Calculated properties

transition-state theory on HSE06-D3(BJ)//r²SCAN+rVV10 predicts that trimethylindium adsorbed on a full inhibitor layer of butanethiol (bound by BuSH + OH* → C4H9S* + H2O; 3.3 per nm²), less one molecule per cell, on amorphous HfO2 with 6.7 OH per nm² (1.19 nm² cell) (remark: not checked against measurements; one patch of a glass that a learned potential made; with estimated vibrations) has an Arrhenius activation energy of molecular desorption at 250 °C of 1.10 eV, a base-10 logarithm of the rate constant for desorption of the intact molecule in s⁻¹ at 150 °C of 5.7, a base-10 logarithm of the rate constant for desorption of the intact molecule in s⁻¹ at 250 °C of 8.2 and a base-10 logarithm of the rate constant for desorption of the intact molecule in s⁻¹ at 350 °C of 9.9.

transition-state theory on optB88-vdW//r²SCAN+rVV10 gives bis(acetylacetonato)dicarbonylruthenium adsorbed on bare TiN(100) slab (1.78 nm² supercell) (remark: not checked against measurements; the adsorbed molecule has a nearly broken bond) an Arrhenius activation energy of molecular desorption at 250 °C of 3.40 eV, a base-10 logarithm of the rate constant for desorption of the intact molecule in s⁻¹ at 150 °C of -20.7, a base-10 logarithm of the rate constant for desorption of the intact molecule in s⁻¹ at 250 °C of -12.9, a base-10 logarithm of the rate constant for desorption of the intact molecule in s⁻¹ at 350 °C of -7.7 and a base-10 logarithm of the rate constant for desorption of the intact molecule in s⁻¹ at 450 °C of -3.9.